Compound	Space group	System	Functional	Result
Ca4Cu2SbAsBi2	Cm	-	r²SCAN	minimum optical phonon frequency ω<sub>min</sub> at the Γ point (imaginary modes negative) 44.11 cm-1
CaLiBi	I4/mmm, #139	-	HSE06	minimum optical phonon frequency ω<sub>min</sub> at the Γ point (imaginary modes negative) 49.71 cm-1
MnP-type NiSi	-	uniaxial [100] strain of +2%, laterally clamped	SevenNet-l3i5 (machine-learned potential)	minimum optical phonon frequency ω<sub>min</sub> at the Γ point (imaginary modes negative) 126.7 cm-1
Cs<sub>2</sub>KZrOH<sub>5</sub>	I4mm, #107	-0.5% strain applied along the [100] axis	PBEsol	minimum optical phonon frequency ω<sub>min</sub> at the Γ point (imaginary modes negative) -114.8 cm-1; mean high-frequency relative permittivity 3.342; long-wavelength refractive index n<sub>∞</sub> averaged over polarisation directions 1.828
BaSrMo<sub>2</sub>O<sub>8</sub>	Pm, #6	under biaxial strain of +1.6% in the (100) plane, other dimensions fixed	r²SCAN	minimum optical phonon frequency ω<sub>min</sub> at the Γ point (imaginary modes negative) 41.23 cm-1
Rb<sub>2</sub>InGaH<sub>4</sub>	Amm2, #38	-	r²SCAN	minimum optical phonon frequency ω<sub>min</sub> at the Γ point (imaginary modes negative) 62.72 cm-1
MgPd5	Cmmm	+2.4% biaxial strain in the (001) plane	HSE06	minimum optical phonon frequency ω<sub>min</sub> at the Γ point (imaginary modes negative) 105.7 cm-1
LaAgSi	I4<sub>1</sub>md, #109	+2.4% (001) biaxial strain	PBEsol	minimum optical phonon frequency ω<sub>min</sub> at the Γ point (imaginary modes negative) 74.17 cm-1
Li<sub>2</sub>LaS<sub>3</sub>	P-3m1, #164	-	HSE06	minimum optical phonon frequency ω<sub>min</sub> at the Γ point (imaginary modes negative) -32.13 cm-1
ZrGa<sub>2</sub>Al	I-4m2, #119	-	SevenNet-l3i5 (machine-learned potential)	minimum optical phonon frequency ω<sub>min</sub> at the Γ point (imaginary modes negative) 85.23 cm-1
C54 TiGe2	Fddd	-	r²SCAN	minimum optical phonon frequency ω<sub>min</sub> at the Γ point (imaginary modes negative) 96.71 cm-1
Cu3Au-type Pd<sub>3</sub>Sn	-	-	vdW-DF2	minimum optical phonon frequency ω<sub>min</sub> at the Γ point (imaginary modes negative) 76.61 cm-1